Calculated properties

antipolar orthorhombic (Pbca) Hf0.5Zr0.5O2 with Gd on 12.5% of the cation sites, Ge on 6.25% of the cation sites and compensating vacancies on 3.12% of the O sites, stress-free, one quasi-random Hf13Zr13Gd4Ge2O62 cell by PBEsol (remark: not checked against measurements; 4f levels left out) => computed band gap (counting any defect levels) 3.63 eV
polar o-HfO2 with 3.12% of the cations replaced by Ca and 1.56% of the O sites left vacant as compensation, film orientation (111), biaxial strain +3%, one Hf31CaO63 SQS, switching path: uniform, via tetragonal by HSE06 on r²SCAN+rVV10 geometries (remark: the tetragonal structure is no minimum here, so the path may pass by others) => computed band gap (at the transition state) 5.65 eV
P21/c monoclinic phase of HfO2 with La dopants on 12.5% of cation sites and W co-dopants on 6.25%, zero stress, one Hf26La4W2O64 special quasirandom structure (SQS) by HSE06 on r²SCAN+rVV10 geometries (remark: not checked against measurements; the monoclinic phase is strongly distorted) => computed band gap (counting any defect levels) 4.13 eV
Zn/Si co-doped rocksalt GaN with 12.5% Zn and 12.5% Si on the cation sites, zero stress, one Ga36Zn6Si6N48 special quasirandom structure (SQS) by HSE06 on r²SCAN+rVV10 geometries (remark: this method missed its lab check) => computed band gap (counting any defect levels) 1.74 eV